Simulation summary

Formula & Case & Functional & Remark & Ga 1s BE shift (initial state only) vs. mean Ga BE of the defect-free film [eV] & Defect-induced initial-state shift in the Ga 1s binding energy of the same atom [eV] \\
\hline
InGaZnO$_{4}$ in the amorphous state & Ga atom (bonded to 4 O; to 5 O without the defect; 2.41 Å from the defect) at an O vacancy (charge 0; the missing O was bonded to 2 Ga and 2 Zn; nearest metals Ga at 1.4 Å, Zn at 1.6 Å, Zn at 2.3 Å, Ga at 2.4 Å and Zn at 3.5 Å) & r2SCAN & not checked against measurements; a learned potential made the glass; with the core hole its sign may differ & 0.26 & 0.12 \\